Crystal & Symmetry & Method & Remark & Result \\
\hline
FeTi$_{2}$O$_{2}$(PO$_{4}$)$_{2}$ & P2$_{1}$/c & r2SCAN+U & - & VB1–VB2 splitting in the spin channel of the VBM 0.00 eV; energy separation between the spin-up and spin-down valence-band maxima 1.10 eV \\
Y$_{2}$AlSnC & P4/mmm & r²SCAN & - & interband ε$_{2}$ averaged over 800–2500 nm 20 \\
Rb$_{2}$Ac$_{2}$ZrS$_{6}$ & C2/m & r2SCAN+rVV10 & - & per-atom electron population of the occupied S(3p) states 4.8; DOS-weighted average of E − E$_{VBM}$ over occupied S 3p states -1.20 eV \\
NbVMo & I4mm & r²SCAN & metallic, and in good metals electrons carry most of the heat & bulk modulus divided by modulus of rigidity 6.04; longitudinal wave velocity 5.44 km/s; shear sound velocity 2.00 km/s; v$_{m}$ 2.27 km/s; Debye characteristic temperature 271 K; lower limit of lattice thermal conductivity 0.84 W m⁻¹ K⁻¹ \\
Sc$_{2}$GaAl & Pmma & r²SCAN & - & interband contribution to ε$_{2}$ at 3 eV 14; interband contribution to ε$_{2}$ at 5 eV 7.3 \\
SrBiNpO$_{6}$ & P$\bar{3}$1c & r²SCAN & - & Bi NQCC (absolute value) 25.1 MHz; highest Bi NQR frequency 4.18 MHz; electric field gradient V$_{zz}$ at Np 24.4 ×10²¹ V/m²; η of the EFG at Np 0.00; electric field gradient V$_{zz}$ at O 3.33 ×10²¹ V/m²; η of the EFG at O 0.83 \\
C$_{12}$H$_{13}$CuNO$_{3}$ & P$\bar{1}$ & r2SCAN+rVV10 & - & hole effective mass at 11° from [1$\bar{1}$1] 2.6 m₀; hole effective mass at 5° from [11$\bar{1}$] 15 m₀ \\
Ca$_{3}$AsP$_{2}$ & P$\bar{6}$2m & r2SCAN+rVV10 & - & conduction-band effective mass 0.32 m₀ \\